Simulation summary

Task: estimate the GGA-PBE result for tetragonal tungsten molybdenum oxide WMoO$_{6}$ (P4mm).
Answer: E$_{form}$ -2.06 eV/atom

Q: What does r²SCAN give for orthorhombic hafnium zirconium titanium silicide HfZrTi$_{2}$Si$_{8}$ (Amm2)?
A: The E$_{form}$ is -0.57 eV/atom.

Task: estimate the GGA-PBE result for monoclinic copper aluminum tungsten oxide CuAlW$_{2}$O$_{8}$ (P2).
Answer: E$_{form}$ -2.04 eV/atom

Task: estimate the r²SCAN result for tetragonal strontium lead tin oxide Sr$_{2}$PbSnO$_{6}$ (P4/mmm) (remark: doubtful: it includes the strain energy of another functional's geometry).
Answer: E$_{form}$ -2.15 eV/atom

Q: What does PET-OMat-S (machine-learned potential) give for hexagonal niobium molybdenum silicide NbMoSi (P$\bar{6}$2m)?
A: The E$_{form}$ is -0.53 eV/atom.

Task: estimate the LDA result for trigonal Hg$_{6}$SeS$_{2}$Te$_{3}$ (P31m).
Answer: E$_{form}$ -0.18 eV/atom

Q: What does GGA-PBEsol give for rhombohedral BaHgF$_{2}$Cl$_{2}$ (R$\bar{3}$m)?
A: The E$_{form}$ is -1.92 eV/atom.

Task: estimate the revPBE result for trigonal Cd$_{5}$HgS$_{3}$Se$_{3}$ (P3m1).
Answer: E$_{form}$ -0.62 eV/atom

Task: estimate the PBE+D3 result for tetragonal cadmium tin oxide CdSn$_{3}$O$_{4}$ (P4mm) (remark: doubtful: it includes the strain energy of another functional's geometry).
Answer: E$_{form}$ -1.02 eV/atom

Q: What does GGA-PBE give for SnSiS4 (P3m1) (remark: doubtful: it includes the strain energy of another functional's geometry)?
A: The E$_{form}$ is -0.33 eV/atom.

Q: What does GGA-PBEsol give for tetragonal Ag-In-Pb compound Ag$_{6}$InPb (P4/mmm)?
A: The E$_{form}$ is 0.02 eV/atom.

Q: What does PET-OMat-S (machine-learned potential) give for PbGe3Se8 (Cmmm)?
A: The E$_{form}$ is 0.09 eV/atom.

Q: What does PET-OMat-S (machine-learned potential) give for Mn3S4 (Fd-3m) (remark: not the ground state)?
A: The E$_{form}$ is -0.57 eV/atom.

Q: What does GGA-PBEsol give for monoclinic barium zirconium tin oxide Ba$_{4}$ZrSnO$_{8}$ (C2/m) (remark: doubtful: it includes the strain energy of another functional's geometry)?
A: The E$_{form}$ is -2.81 eV/atom.

Q: What does MACE-MPA-0 (machine-learned potential) give for trigonal MoReS$_{2}$Se$_{2}$ (P3m1) (remark: doubtful: it includes the strain energy of another functional's geometry)?
A: The E$_{form}$ is -0.46 eV/atom.

Q: What does GGA-PBE give for monoclinic Au-In-Bi compound Au$_{3}$In$_{2}$Bi (C2/m)?
A: The E$_{form}$ is -0.05 eV/atom.